Computed values

Mg-doped Σ5 (001) twist grain boundary in bcc Mo, 0.99 nm² per solute atom; DFT-r2SCAN (remark: this method missed its lab check); segregation energy at the most stable site, relative to a substitutional site in bulk Mo (negative = favorable segregation): -0.34 eV